{"compound": "CaO(100) grown on cubic CdSe(110)", "method": "r²SCAN+rVV10", "work of separation [J m-2]": 0.436, "shortest nearest-neighbour distance across the interface [angstrom]": 2.28, "interface dipole [eV]": -1.53}
{"compound": "t-ZrO2(001) grown on Sc4C3(100)", "method": "r²SCAN+rVV10", "work of separation [J m-2]": 1.84, "shortest nearest-neighbour distance across the interface [angstrom]": 2.00, "interface dipole [eV]": 1.29}
{"compound": "P61 In2Se3(10-10) on Fd-3m Ge(110)", "method": "r²SCAN+rVV10", "work of separation [J m-2]": 1.29, "shortest nearest-neighbour distance across the interface [angstrom]": 2.42, "interface dipole [eV]": 0.127}
{"compound": "TaRu(110) grown on Hf2Si(101)", "method": "r²SCAN+rVV10", "work of separation [J m-2]": 4.65, "shortest nearest-neighbour distance across the interface [angstrom]": 2.54, "Φ(film) − Φ(substrate) [eV]": 1.14}